Simulation summary

rev-vdW-DF2 gives the reaction MoCl5* + H* → MoCl4* + HCl* on Mo(110) precovered with 10.7 H per nm² (1.12 nm² cell) (remark: this method missed its lab check on clean surfaces' barriers; the layer rearranges into a higher form than its reference, and a lower one may exist; an adsorbed state may be short-lived; it may split as it lands; a ligand has nearly left the adsorbed molecule; only an estimate, as no saddle converged) an E_act vs. separately adsorbed reactants of 1.76 eV.